Calculated properties

BaSrPd2In2 intermetallic (No. 164) | r²SCAN | electrons per atom (filled shells, Ba 5p): 6.0 | band centre from the Fermi level (filled shells, Ba 5p): -13.92 eV | electrons per atom (filled shells, Pd 4d): 9.5 | band centre from the Fermi level (filled shells, Pd 4d): -2.78 eV | electrons per atom (filled shells, In 5s): 1.5 | band centre from the Fermi level (filled shells, In 5s): -5.51 eV
Y2Ni3RhAs4 (yttrium nickel rhodium arsenide) (No. 115) | r²SCAN | electrons per atom (filled shells, As 4s): 1.6 | band centre from the Fermi level (filled shells, As 4s): -12.16 eV | electrons per atom (filled shells, As 4p): 3.7 | band centre from the Fermi level (filled shells, As 4p): -4.65 eV
In3Sn2 (Immm) | r²SCAN | electrons per atom (filled shells, In 5s): 1.4 | band centre from the Fermi level (filled shells, In 5s): -4.48 eV | electrons per atom (filled shells, In 5p): 1.7 | band centre from the Fermi level (filled shells, In 5p): -3.85 eV | electrons per atom (filled shells, Sn 5s): 1.6 | band centre from the Fermi level (filled shells, Sn 5s): -6.47 eV
Fe2In2O7 (Fd-3m) | r2SCAN+U | electrons per atom (filled shells, Fe 3d): 5.5 | band centre from the Fermi level (filled shells, Fe 3d): -6.31 eV | electrons per atom (filled shells, In 5s): 0.5 | band centre from the Fermi level (filled shells, In 5s): -5.91 eV | electrons per atom (filled shells, In 5p): 0.7 | band centre from the Fermi level (filled shells, In 5p): -4.26 eV
Y3Al4Sn2 intermetallic (No. 12) | r²SCAN | electrons per atom (filled shells, Y 4d): 2.2 | band centre from the Fermi level (filled shells, Y 4d): -2.02 eV | electrons per atom (filled shells, Al 3p): 2.3 | band centre from the Fermi level (filled shells, Al 3p): -3.06 eV | electrons per atom (filled shells, Sn 5s): 1.2 | band centre from the Fermi level (filled shells, Sn 5s): -8.60 eV
PtZnGa intermetallic (No. 131) | r²SCAN | electrons per atom (filled shells, Pt 5d): 9.2 | band centre from the Fermi level (filled shells, Pt 5d): -3.71 eV | electrons per atom (filled shells, Zn 3d): 10 | band centre from the Fermi level (filled shells, Zn 3d): -7.31 eV | electrons per atom (filled shells, Ga 4s): 1.3 | band centre from the Fermi level (filled shells, Ga 4s): -6.65 eV
Na2SrCdAs2 (sodium strontium cadmium arsenide) (No. 26) | r2SCAN+rVV10 | electrons per atom (filled shells, Cd 4d): 10 | band centre from the valence band top (filled shells, Cd 4d): -8.63 eV | electrons per atom (filled shells, As 4s): 1.8 | band centre from the valence band top (filled shells, As 4s): -9.90 eV | electrons per atom (filled shells, As 4p): 4.8 | band centre from the valence band top (filled shells, As 4p): -1.57 eV
Ba2LaZrO6 (C2/m) | r²SCAN | electrons per atom (filled shells, Zr 4d): 1.8 | band centre from the Fermi level (filled shells, Zr 4d): -2.35 eV | electrons per atom (filled shells, O 2p): 5.0 | band centre from the Fermi level (filled shells, O 2p): -1.34 eV
AlRhNpO6 (aluminum rhodium neptunium oxide) (No. 102) | r2SCAN+U | electrons per atom (filled shells, Al 3p): 0.6 | band centre from the valence band top (filled shells, Al 3p): -5.22 eV | electrons per atom (filled shells, Rh 4d): 7.2 | band centre from the valence band top (filled shells, Rh 4d): -2.46 eV | electrons per atom (filled shells, Np 6d): 1.6 | band centre from the valence band top (filled shells, Np 6d): -4.92 eV
Pt8Ga2As (platinum gallium arsenide) (No. 123) | r²SCAN | electrons per atom (filled shells, As 4s): 1.6 | band centre from the Fermi level (filled shells, As 4s): -12.80 eV | electrons per atom (filled shells, As 4p): 3.5 | band centre from the Fermi level (filled shells, As 4p): -5.50 eV
Na3Ag3MgBr8 (sodium silver magnesium bromide) (No. 166) | r2SCAN+rVV10 | electrons per atom (filled shells, Ag 4d): 9.9 | band centre from the valence band top (filled shells, Ag 4d): -1.86 eV | electrons per atom (filled shells, Br 4p): 5.7 | band centre from the valence band top (filled shells, Br 4p): -2.26 eV
La2RhAl (Amm2) | r²SCAN | electrons per atom (filled shells, La 5d): 2.2 | band centre from the Fermi level (filled shells, La 5d): -1.69 eV | electrons per atom (filled shells, La 4f): 0.2 | band centre from the Fermi level (filled shells, La 4f): -1.54 eV | electrons per atom (filled shells, Rh 4d): 8.4 | band centre from the Fermi level (filled shells, Rh 4d): -2.53 eV
Ti4Ir5Zn intermetallic (No. 123) | r²SCAN | electrons per atom (filled shells, Ti 3d): 2.8 | band centre from the Fermi level (filled shells, Ti 3d): -3.11 eV | electrons per atom (filled shells, Ir 5d): 8.0 | band centre from the Fermi level (filled shells, Ir 5d): -3.63 eV | electrons per atom (filled shells, Zn 3d): 10 | band centre from the Fermi level (filled shells, Zn 3d): -7.46 eV
BaAg2As2 (barium silver arsenide) (No. 139) | r²SCAN | electrons per atom (filled shells, Ba 5p): 6.0 | band centre from the Fermi level (filled shells, Ba 5p): -14.05 eV | electrons per atom (filled shells, Ag 4d): 9.8 | band centre from the Fermi level (filled shells, Ag 4d): -5.13 eV | electrons per atom (filled shells, As 4s): 1.8 | band centre from the Fermi level (filled shells, As 4s): -11.26 eV
RbGa3(SeO3)2F6 (P63mc) | r²SCAN | electrons per atom (filled shells, Se 4p): 2.1 | band centre from the valence band top (filled shells, Se 4p): -3.95 eV | electrons per atom (filled shells, O 2p): 4.9 | band centre from the valence band top (filled shells, O 2p): -1.98 eV | electrons per atom (filled shells, F 2p): 5.6 | band centre from the valence band top (filled shells, F 2p): -3.35 eV
Li4Mn3Cr(PO4)4 (No. 6) | r2SCAN+U | electrons per atom (filled shells, O 2p): 5.1 | band centre from the valence band top (filled shells, O 2p): -5.87 eV
La2SiO4(CN2) (No. 14) | r²SCAN | electrons per atom (filled shells, La 5d): 1.1 | band centre from the valence band top (filled shells, La 5d): -3.42 eV | electrons per atom (filled shells, La 4f): 0.2 | band centre from the valence band top (filled shells, La 4f): -2.35 eV | electrons per atom (filled shells, Si 3p): 0.8 | band centre from the valence band top (filled shells, Si 3p): -4.52 eV
HoCoGa5 intermetallic (No. 123) | r²SCAN | electrons per atom (filled shells, Ga 4p): 2.0 | band centre from the Fermi level (filled shells, Ga 4p): -3.75 eV
ZrNi4Au intermetallic (No. 216) | r²SCAN | electrons per atom (filled shells, Zr 4d): 3.2 | band centre from the Fermi level (filled shells, Zr 4d): -2.90 eV | electrons per atom (filled shells, Ni 3d): 8.9 | band centre from the Fermi level (filled shells, Ni 3d): -1.89 eV | electrons per atom (filled shells, Au 5d): 9.6 | band centre from the Fermi level (filled shells, Au 5d): -5.13 eV
Ba5SnI4 (barium tin iodide) (No. 87) | r2SCAN+rVV10 | electrons per atom (filled shells, I 5p): 5.7 | band centre from the Fermi level (filled shells, I 5p): -5.55 eV
Zr4TiZn7 intermetallic (No. 2) | r²SCAN | electrons per atom (filled shells, Zr 4d): 3.5 | band centre from the Fermi level (filled shells, Zr 4d): -1.45 eV | electrons per atom (filled shells, Ti 3d): 3.0 | band centre from the Fermi level (filled shells, Ti 3d): -1.07 eV | electrons per atom (filled shells, Zn 3d): 9.9 | band centre from the Fermi level (filled shells, Zn 3d): -7.29 eV
BaCaLa2In4 intermetallic (No. 166) | r²SCAN | electrons per atom (filled shells, In 5s): 1.4 | band centre from the Fermi level (filled shells, In 5s): -5.26 eV | electrons per atom (filled shells, In 5p): 2.3 | band centre from the Fermi level (filled shells, In 5p): -1.37 eV
monoclinic La2SiO5 | r²SCAN | electrons per atom (filled shells, O 2p): 4.9 | band centre from the valence band top (filled shells, O 2p): -1.91 eV
Ca3Ce2HfN6 (calcium cerium hafnium nitride) (No. 12) | r²SCAN | electrons per atom (filled shells, Ce 5d): 1.8 | band centre from the valence band top (filled shells, Ce 5d): -2.08 eV | electrons per atom (filled shells, Ce 4f): 1.0 | band centre from the valence band top (filled shells, Ce 4f): -0.78 eV | electrons per atom (filled shells, Hf 5d): 2.1 | band centre from the valence band top (filled shells, Hf 5d): -2.08 eV